DFT results

Calculations on a shorted capacitor of polar (Pca21) Hf0.5Zr0.5O2 (001) between Ti-ended TiN(111) electrodes (8 cation planes thick, ordered alloy, rock-salt TiN strained to fit the film, abrupt single-domain model, polarization counted from cubic fluorite, with Nb in place of the metal of the electrode's first plane at its top interface, at the top electrode) with PBEsol with a finer k-mesh on r2SCAN+rVV10 geometries (remark: the same calculation in r2SCAN+rVV10 missed its lab check; includes any change in the interface's bonding) yield a change in electron Schottky barrier height on polarization reversal (P away from minus toward the electrode) of -0.77 eV.